DFT results

We ran PBE0@PBE on a sheet of ordered In₀.₅Ga₀.₅S (-0.5% uniaxial strain along the shortest lattice vector) and found that its calculated energy band gap is 3.42 eV.
When NiPd (R3̄m, No. 166) is calculated with DFT (PBE), the c-axis Drude plasma frequency is 5.619 eV, the ρ × λ (directional average) is 6.260 10⁻¹⁶ Ω m², the ρλ figure of merit for basal-plane transport is 5.824 10⁻¹⁶ Ω m² and the (ρλ)_c is 7.364 10⁻¹⁶ Ω m².
When RuCu2Al6 (I4/mmm) (+3% biaxial strain in the (001) plane) is calculated with DFT (PBEsol), the calculated energy band gap is 0.00 eV.
When Au₇Rb₄Sn₂ (R3̄m, No. 166) (uniaxially strained by -0.75% along [0001]) is calculated with r2SCAN+D3(BJ), the mean density of states in a window of roughly ±0.4 eV centred on E_F is 0.250 states/eV per atom.
When FeIr₂Sn₇ (Fmm2, No. 42) is calculated with DFT (PBE), the magnetization M is 0.00 μB per atom.
We ran DFT (PBE) on Cd₅SSe₂Te₂ (R3m, No. 160) and found that its a-axis length is 4.466 angstrom, its lattice parameter c is 54.75 angstrom, its density is 5.306 g/cm^3, its average distance from each atom to its closest neighbor is 2.685 angstrom, its minimum first-shell coordination distance d_min of Se is 2.675 angstrom and its longest Se bond length in the first coordination shell is 2.714 angstrom.
We ran DFT (PBE) on Ta2Co21B6 (Fm-3m) and found that its highest spin moment of any atom is 1.610 Bohr magnetons.
When Ge5Si3 (P3m1) (+2.4% biaxial strain in the (0001) plane, other dimensions held) is calculated with DFT (PBEsol), the calculated energy band gap is 0.00 eV.